Simulation summary

[LDA] RhFe2Ta (I4/mmm), on the lattice of CrFe2Rh: density of electronic states g(E) within roughly 0.2 eV on either side of the Fermi level = 1.177 states/eV per atom, Fermi velocity averaged over the Fermi surface = 3.112 10⁵ m/s, highest spin moment of any atom = 0.001 μ_B
[GGA-PBEsol] Ni6TiHf (Cmmm): density of electronic states g(E) within roughly 0.2 eV on either side of the Fermi level = 0.783 states/eV per atom, G_VRH = 85.24 GPa, modulus of elasticity (Hill average) = 224.5 GPa, Poisson's ratio from the Hill-averaged bulk and shear moduli = 0.317, polycrystalline P-wave velocity = 5.624 km s⁻¹, vt (polycrystal) = 2.912 km s⁻¹